First-principles data

At the r2SCAN-D4//ωB97X-D3(BJ) level, the gas-phase dissociative ionization e⁻ + Bi(NMe2) → Bi + NMe2⁺ + 2 e⁻ (remark: not checked against measurements; a ground state's spin is unsure; the ion is taken intact, though it has a lower isomer) shows a thermochemical threshold energy at 0 K of 10.05 eV.

At the ωB97M-V//ωB97X-D3(BJ) level, the gas-phase dissociative electron attachment e⁻ + Si(allyl)(OMe)3 → Si(allyl)(OMe)2 + OCH3⁻ (remark: not checked against measurements) shows a thermochemical threshold energy at 0 K of 3.56 eV.

At the ωB97M-V//ωB97X-D3(BJ) level, the gas-phase dissociative electron attachment e⁻ + SnH3(iPr) → SnH3 + iPr⁻ (remark: not checked against measurements) shows a thermochemical threshold energy at 0 K of 2.85 eV.

According to CCSD(T)//ωB97X-D3(BJ), the gas-phase dissociative electron attachment e⁻ + CH2=NH → HCNH⁻ + H (parent molecule: methanimine) (remark: not checked against measurements) has a thermochemical threshold energy at 0 K of 3.67 eV.

At the CCSD(T)//ωB97X-D3(BJ) level, the gas-phase dissociative electron attachment e⁻ + BH2(NH2) → BH(NH2) + H⁻ (remark: not checked against measurements) shows a thermochemical threshold energy at 0 K of 3.79 eV.

According to B2GP-PLYP-D3(BJ)//ωB97X-D3(BJ), the gas-phase dissociative electron attachment e⁻ + TiCl3(SMe) → TiCl2(SMe) + Cl⁻ (remark: not checked against measurements) has a thermochemical threshold energy at 0 K of 0.76 eV.

At the r2SCAN-D4//ωB97X-D3(BJ) level, the gas-phase dissociative ionization e⁻ + AlCl2(NH2) → AlCl(NH2) + Cl⁺ + 2 e⁻ (remark: not checked against measurements) shows a thermochemical threshold energy at 0 K of 18.03 eV.

According to PBE0-D3(BJ)//ωB97X-D3(BJ), the gas-phase dissociative ionization e⁻ + Nb(NtBu)(OH) → Nb(NtBu)⁺ + OH + 2 e⁻ (remark: not checked against measurements; a ground state's spin is unsure) has a thermochemical threshold energy at 0 K of 11.12 eV.

According to B2GP-PLYP-D3(BJ)//ωB97X-D3(BJ), the gas-phase dissociative ionization e⁻ + ZnEt(OiPr) → Zn(OiPr)⁺ + C2H5 + 2 e⁻ (remark: not checked against measurements) has a thermochemical threshold energy at 0 K of 10.95 eV.

According to ωB97M-V//ωB97X-D3(BJ), the gas-phase dissociative electron attachment e⁻ + CI3 → CI2⁻ + I (remark: not checked against measurements) has a thermochemical threshold energy at 0 K of -0.34 eV.

At the PBE0-D3(BJ)//ωB97X-D3(BJ) level, the gas-phase dissociative ionization e⁻ + GaCpCl2 → GaCl2⁺ + Cp + 2 e⁻ (remark: not checked against measurements) shows a thermochemical threshold energy at 0 K of 10.75 eV.

According to CCSD(T)//ωB97X-D3(BJ), the polar dissociation of an isolated POCl2 molecule to PCl2⁺ and O⁻ by electron impact (remark: not checked against measurements) has a thermochemical threshold energy at 0 K of 11.99 eV.